Formula	System	Functional	Remark	Vibrational frequency in the harmonic approximation [1/cm]
clean Si(001)-2×1	band of the Si-H stretch of SiH3 bonded to Si (the higher in wavenumber of 2 such; one mode per cell) at the reacting site after the step Si2H6(g) → Si2H5* + H* (at the two atoms of one dimer (bare Si and bare C)), 2.4 nm² cell	GGA-PBEsol	the product may have lower forms	2103
(101) surface of α-cristobalite SiO2 with 4.9 Q³ silanols/nm²	band of the skeletal bend at C bonded to two C and Si (mixed with the C-C stretch of CH bonded to two C; antisymmetric Si-O stretch of O bonded to two Si; one mode per cell) at the reacting site after the step O-H* + SiPh(OMe)3 → O-SiPh(OMe)2* + MeOH, computational cell 1.6 nm² in area	rev-vdW-DF2	such values missed their lab check in r2SCAN+rVV10; the product may have lower forms	1108